Compound & Symmetry & Method & Computed band gap [eV] \\
\hline
GdCu16Cd7InSn7Te24S8 & Cm & r2SCAN+rVV10 & 0.2 \\